Simulation summary

With r2SCAN meta-GGA, we obtain for orthorhombic Tl₂BaCeF₈ (#47) an average electron effective mass of 25.00 m_e.

Calculations on MgCdSeS (R3m) with r²SCAN+rVV10 yield an average electron effective mass of 0.19 m_e.

Calculations on monoclinic Tl₂CeNdS₄ (#10) with r²SCAN+rVV10 yield an average electron effective mass of 4.40 m_e.

With r²SCAN+rVV10, we obtain for TaP4S4Cl5 (P-1) an average electron effective mass of 25.00 m_e.

With r²SCAN+rVV10, we obtain for triclinic C₁₅H₈ClFO₂ (#2) an average electron effective mass of 4.80 m_e.

With r²SCAN+U, we obtain for orthoferrite SmFeO3 (Pnma) an average electron effective mass of 4.10 m_e.

Calculations on orthorhombic Rb₇O₂BrCl₂ (#44) with r²SCAN+rVV10 yield an average electron effective mass of 0.45 m_e.

With r2SCAN meta-GGA, we obtain for MgGeF6 (R-3) an average electron effective mass of 0.66 m_e.

Calculations on monoclinic CaFeO₃ (#14) with HSE06 hybrid DFT yield an average electron effective mass of 0.51 m_e.

Calculations on orthorhombic K₂ZrS₄ (#61) with r²SCAN+rVV10 yield an average electron effective mass of 6.60 m_e.

Calculations on monoclinic Ag₂Ni₃F₈ (#12) with r²SCAN+U yield an average electron effective mass of 0.53 m_e.

Calculations on orthorhombic AlTi₂O₅ (#63) with r²SCAN+U yield an average electron effective mass of 2.30 m_e.

Calculations on monoclinic KNp(AsO₄)₂ (#12) with r2SCAN meta-GGA yield an average electron effective mass of 5.70 m_e.

With r2SCAN meta-GGA, we obtain for Fe2CrSi (Fm-3m) an average electron effective mass of 1.90 m_e.

Calculations on monoclinic KOH·H₂O (#14) with r2SCAN meta-GGA yield an average electron effective mass of 0.49 m_e.

With r²SCAN+rVV10, we obtain for monoclinic Tl₂BeCl₄ (#11) an average electron effective mass of 0.52 m_e.

With r²SCAN+rVV10, we obtain for trigonal TlSrTbBr₆ (#163) an average electron effective mass of 1.30 m_e.

Calculations on cubic HgGa₂O₄ (#227) with r2SCAN meta-GGA yield an average electron effective mass of 0.17 m_e.

With r2SCAN meta-GGA, we obtain for monoclinic Ag₃InF₆ (#14) an average electron effective mass of 0.46 m_e.

With r²SCAN+rVV10, we obtain for rhombohedral K₃Bi₃NpSe₈ (#166) an average electron effective mass of 9.30 m_e.

Calculations on triclinic C₁₃H₁₃N₃O₃ (#2) with r²SCAN+rVV10 yield an average electron effective mass of 8.50 m_e.

Calculations on rhombohedral NiSi(BO₃)₂ (#148) with r²SCAN+U yield an average electron effective mass of 7.70 m_e.

Calculations on cubic FrH (#221) with r²SCAN+rVV10 yield an average electron effective mass of 0.31 m_e.

Calculations on monoclinic SrHfSi₂O₇ (#5) with r2SCAN meta-GGA yield an average electron effective mass of 0.56 m_e.